When BaCu(SeO3)2 [P2_1/c] is calculated with r2SCAN, the B0 is 39 GPa.
We ran r2SCAN on SrRhF6 [R-3] and found that its B0 is 52 GPa.
When Sn2TeSe [Pmc2_1] is calculated with r2SCAN+rVV10, the B0 is 28 GPa.
When Sr3Ga2Si2 [Immm] is calculated with r2SCAN, the B0 is 47 GPa.
When Sc2Pt4GaAl [P-3m1] is calculated with r2SCAN, the B0 is 164 GPa.
When Pt2InGe [Pmmn] is calculated with r2SCAN, the B0 is 148 GPa.
When CeIrAlH2 [P6_3/mmc] is calculated with r2SCAN, the B0 is 96 GPa.
When Mg3Ag2Al [P4/mmm] is calculated with r2SCAN, the B0 is 65 GPa.
We ran r2SCAN on Zr2PtCu [P2_1/m] and found that its B0 is 148 GPa.
When Ti5In4Al [P4/mmm] is calculated with r2SCAN, the B0 is 101 GPa.
When MgNi4Zn [F-43m] is calculated with r2SCAN, the B0 is 156 GPa.
When La2TeO6 [P212121] is calculated with r2SCAN, the B0 is 116 GPa.